Calculated properties

oxygen interstitial near the interface between monoclinic HfO2(001) and amorphous SiO2 (2.1 Å into the monoclinic HfO2 from interface 1, bonded to 1 O at charge +2, bonded to 1 Hf + 2 Si at charge -2) was studied in TASK (remark: one site in one model; a metastable level in HSE06; includes a wider rearrangement of the stack; the defect moves or rebonds away from this site; not converged with the cell's size; the same calculation in HSE06 missed its lab check), where its transition level above valence band of monoclinic HfO2 (0/-1) equals 2.64 eV and its transition level above valence band of monoclinic HfO2 (-1/-2) equals 1.40 eV.